DFT results

formula, system, functional, remark, result
β-Si3N4(0001) with 6.0 F and 6.0 NH per nm², "recoil ejection of SiF from the surface, single trajectory, recoil energy 21.86 eV, whole SiF group kicked along the outward surface normal, 3 Si–N bonds to the surface, group's Si atom 1.28 Å below the topmost atom, 1.50 nm² cell, 0 K", r2SCAN molecular dynamics, -, potential energy change at 76.17 fs 16.18 eV; potential energy change at 119.61 fs 15.74 eV
clean W(100) surface, "one impact of a neutral 25 eV He atom, incidence along the surface normal, impact parameter 1.36 Å with respect to first-layer W and 1.23 Å with respect to W at 1.5 Å depth, surface temperature 0 K, depth counted downward from the top host atom", r2SCAN molecular dynamics, "one trajectory, not a mean", potential energy change at 67.2 fs 2.29 eV; potential energy change at 108.6 fs 1.21 eV
clean Pt(111) surface, "one impact of a neutral 6.8 eV Xe atom, projectile launched 45° from the normal, aimed to miss one top-layer platinum atom by 1.08 Å and another by 1.87 Å, 0 K substrate, depths taken from the highest host atom, negative above it", r2SCAN molecular dynamics, "one trajectory, not a mean", potential energy change at 129.6 fs 2.86 eV; potential energy change at 135.6 fs 2.72 eV; potential energy change at 193.4 fs 1.78 eV; potential energy change at 247.1 fs 1.92 eV; potential energy change at 273.9 fs 1.70 eV; potential energy change at 327.8 fs 1.13 eV
"Si(100)-2×1 passivated with one OH/H pair per dimer, OH aligned along one side of the row, after OH-to-Cl exchange at 1.7 nm⁻²", "recoil ejection of Cl from the surface, 5.115 eV Cl recoil perpendicular to and away from the surface, site 0.10 Å below the outermost atom, 1 Cl–Si surface bond, cell area 1.18 nm², 0 K, one run", r2SCAN molecular dynamics, -, potential energy change at 10.3 fs 0.85 eV; potential energy change at 22.3 fs 1.94 eV; potential energy change at 34.3 fs 2.74 eV; potential energy change at 50.8 fs 3.47 eV; potential energy change at 70.3 fs 3.82 eV